Computed values

[CCSD(T)//ωB97X-D3(BJ)] the gas-phase dissociative electron attachment e⁻ + RhCl3 → RhCl2⁻ + Cl (remark: not checked against measurements; a ground state's spin is unsure): 0 K thermochemical threshold energy = -1.32 eV